{"compound": "Mn2Au3Al", "space_group": "P4mm", "system": "Ag substituting for Au (next to 4 Al, 1 Au and 5 Mn), 1 in 12", "method": "r²SCAN+rVV10", "remark": "doubtful: it includes the strain energy of another functional's geometry", "ΔE_sub [eV]": 0.77}
{"compound": "gray As", "system": "Sn_As, 1 out of 54", "method": "OFR2", "remark": "doubtful: it includes the strain energy of another functional's geometry", "ΔE_sub [eV]": -0.17}
{"compound": "Pd2P", "space_group": "P31m", "system": "Cu_Pd (11-fold site), 1 out of 18", "method": "WC", "remark": "doubtful: it includes the strain energy of another functional's geometry", "ΔE_sub [eV]": 0.89}
{"compound": "In4TeSe2S", "space_group": "Pm", "system": "Pb_In (site 4 of 8), 1 out of 16", "method": "LDA", "remark": "doubtful: it includes the strain energy of another functional's geometry", "ΔE_sub [eV]": 1.23}